formula	space group	case	theory	calculated direct gap E_g,dir [eV]	measured
ZnAl2P2I2	Fmm2	sheet, 1 layer	PBE+D3(BJ)	1.952	-
(11-20)-oriented Al3NPAs surface	P3m1, #156	film thickness 5.5 Å	r²SCAN	1.035	-
Zn2SeTe	P3m1	-	HSE06@PBE	1.362	ZnSe0.5Te0.5 (alloy, F-43m): band gap = 2.3 eV
rock-salt PbTe	Fm-3m	(001) surface, 19.7 Å film	GGA-PBE	1.039	bulk PbTe (rocksalt, Fm-3m): smallest direct gap = 0.32 eV (300 K, direct)
ordered GeTe0.5Se0.5	Pmc2_1, #26	2D form, 1 layer thick	vdW-DF-cx	0.892	-
(110)-oriented KAlTi2O6 surface	Amm2, #38	film thickness 4.3 Å	HSE06	4.880	-
(100)-oriented PbGeSSe surface	Pmn2_1, #31	film thickness 8.0 Å	HSE06	1.417	-
ordered Sn0.5Ge0.5S0.5Se0.5	Pmc2_1, #26	2D form, N = 3 layers	HSE06@PBE	1.649	-